Computed values

bare Mo(110) slab, surface Mo atom (bonded to 10 Mo, and to C of the adsorbate; level with the adsorbate-free surface's top heavy atom; one of 3 alike) beside the adsorbed product of the step SiMe3* → SiMe2* + Me* (earlier: SiMe3(NMe2) dissociates at its bond to NMe2), surface concentration Γ = 0.89 nm⁻² by r²SCAN+rVV10 (remark: the product may have lower forms) -> shortest Mo–Mo bond 2.65 Å, Mo-Mo bond length (max) 3.15 Å, surface–adsorbate Mo–C bond length 2.45 Å